{"formula": "kesterite ZnCu₂GeTe₄", "case": "In dopant on a Zn site (In_Zn), 1/4 substitution", "xc": "N12", "remark": "doubtful: it includes the strain energy of another functional's geometry", "substitutional energy [eV]": 0.51}
{"formula": "calcium nickel zinc phosphide (Ca₂Ni₄ZnP₃)", "sg": "C222", "case": "Se dopant on a P site (Se_P) (5-fold site), 1/9 substitution", "xc": "DFT (LDA)", "remark": "doubtful: it includes the strain energy of another functional's geometry", "substitutional energy [eV]": 0.31}
{"formula": "V2Pd9Al", "sg": "P4/mmm", "case": "Ta substituting for V, 1 in 8", "xc": "BEEF-vdW", "remark": "doubtful: it includes the strain energy of another functional's geometry", "substitutional energy [eV]": -1.06}
{"formula": "BaZnPb intermetallic", "sg": "P6₃/mmc", "case": "Cu dopant on a Zn site (Cu_Zn), 1/8 substitution", "xc": "vdW-DF3-opt1", "substitutional energy [eV]": 0.54}
{"formula": "TaSn₂ intermetallic", "sg": "P3₂12", "case": "As dopant on a Sn site (As_Sn), 1/18 substitution", "xc": "DFT-PBEsol", "substitutional energy [eV]": -0.08}
{"formula": "calcium nickel silicide (CaNi₃Si₂)", "sg": "P6/mmm", "case": "Sr dopant on a Ca site (Sr_Ca), 1/6 substitution", "xc": "SevenNet-0 (machine-learned potential)", "substitutional energy [eV]": 0.51}
{"formula": "cobalt gallium boride (Co₂₁Ga₂B₆)", "sg": "Fm3̄m", "case": "P dopant on a B site (P_B), 1/6 substitution", "xc": "optPBE-vdW", "remark": "doubtful: it includes the strain energy of another functional's geometry", "substitutional energy [eV]": -0.37}
{"formula": "ErCoIn5", "sg": "P4/mmm", "case": "Pd substituting for Co, 1 in 4", "xc": "MACE-MPA-0 (machine-learned potential)", "substitutional energy [eV]": -1.23}
{"formula": "magnesium carbide (Mg₂C₃)", "sg": "C2/m", "case": "Sn dopant on a Mg site (Sn_Mg), 1/24 substitution", "xc": "WC", "remark": "doubtful: it includes the strain energy of another functional's geometry", "substitutional energy [eV]": 2.96}
{"formula": "Hf₈CN₅", "sg": "P1", "case": "O dopant on a N site (O_N) (site 4 of 5), 1/10 substitution", "xc": "BEEF-vdW", "remark": "doubtful: it includes the strain energy of another functional's geometry", "substitutional energy [eV]": -1.55}
{"formula": "Pd₃In₇ intermetallic", "sg": "Im3̄m", "case": "As dopant on a Pd site (As_Pd), 1/12 substitution", "xc": "rev-vdW-DF2", "remark": "doubtful: it includes the strain energy of another functional's geometry", "substitutional energy [eV]": 1.87}
{"formula": "Ir₄CuAl₅ intermetallic", "sg": "P4/mmm", "case": "Fe dopant on a Cu site (Fe_Cu), 1/4 substitution", "xc": "PET-OMat-S (machine-learned potential)", "substitutional energy [eV]": -0.49}
{"formula": "Zr₂PdNi₃In₂ intermetallic", "sg": "P4̄m2", "case": "Hf dopant on a Zr site (Hf_Zr), 1/8 substitution", "xc": "PET-MAD-S 1.6 (machine-learned potential)", "substitutional energy [eV]": 0.09}
{"formula": "YPd₂Al intermetallic", "sg": "P6₃/mmc", "case": "Cd dopant on an Al site (Cd_Al), 1/8 substitution", "xc": "DFT-PBEsol", "substitutional energy [eV]": 0.93}
{"formula": "cobalt hafnium silicide (Co₂HfSi₂)", "sg": "I4/mmm", "case": "Ga dopant on a Si site (Ga_Si), 1/10 substitution", "xc": "DFT-r2SCAN", "substitutional energy [eV]": 1.16}
{"formula": "V₂Rh₉Al intermetallic", "sg": "P4/mmm", "case": "Zn dopant on an Al site (Zn_Al), 1/4 substitution", "xc": "DFT-PBEsol", "substitutional energy [eV]": 1.42}
{"formula": "Sc₆P₃As₂Sb", "sg": "P1̄", "case": "Sr dopant on a Sc site (Sr_Sc) (next to 2 As, 3 P and 1 Sb), 1/18 substitution", "xc": "DFT-r2SCAN", "substitutional energy [eV]": 1.65}
{"formula": "chromium tin oxide (CrSnO₂)", "sg": "P6₃/mmc", "case": "Cu dopant on a Cr site (Cu_Cr), 1/8 substitution", "xc": "r2SCAN+rVV10", "substitutional energy [eV]": 3.92}
{"formula": "NiAs-type BaO", "sg": "P6₃/mmc", "case": "Ca dopant on a Ba site (Ca_Ba), 1/18 substitution", "xc": "SevenNet-l3i5 (machine-learned potential)", "substitutional energy [eV]": -0.12}
{"formula": "ZrTiFe2", "sg": "P4/mmm", "case": "V substituting for Ti, 1 in 8", "xc": "r2SCAN+SOC", "remark": "doubtful: it includes the strain energy of another functional's geometry", "substitutional energy [eV]": 0.95}
{"formula": "TaW₂ intermetallic", "sg": "I4/mmm", "case": "Ti dopant on a W site (Ti_W), 1/18 substitution", "xc": "DFT-PBEsol", "substitutional energy [eV]": 0.37}
{"formula": "PtTaSSe₃", "sg": "P3m1", "case": "Sb dopant on a Se site (Sb_Se) (site 3 of 3), 1/12 substitution", "xc": "HSE06+D3(BJ)", "substitutional energy [eV]": 0.93}
{"formula": "famatinite-type Cu₃SbSe₄", "case": "Mo dopant on a Sb site (Mo_Sb), 1/4 substitution", "xc": "DFT-r2SCAN", "substitutional energy [eV]": -0.17}
{"formula": "Ca2AlGeAs", "sg": "P-1", "case": "Si substituting for As, 1 in 6", "xc": "DFT-PBEsol", "substitutional energy [eV]": 2.25}